Calculated properties

Q: What does r²SCAN ΔSCF on r²SCAN+rVV10 geometries give for a surface Zr atom (bonded to 6 O, and to Cl of the adsorbate; 1.6 Å below the adsorbate-free surface's top heavy atom) beside reacted SOCl2 (split into OS (on O and Zr), HCl (with H from the slab, on Zr) and Cl (on Zr)) on OH-terminated m-ZrO2(-111) (4.5 bridging OH nm⁻²) (adsorbed at an areal density of 0.75/nm²) (remark: its lab check passed, but had no case like this; its calibration, in a metal, may not carry over; other products may be lower; less sure for a transition metal in a compound)?
A: The Zr 3d5/2 binding energy (referenced to the vacuum level of the adsorbate-free surface, calibrated to one measured line) is 185.87 eV.